First-principles data

According to ωB97M-V without VV10//ωB97X-D3(BJ), gaseous MgCp(tBu) (name: (tert-butyl)(cyclopentadienyl)magnesium) (remark: not checked against measurements) has a mean static electronic polarizability ⟨α⟩ of 19.2 Å3.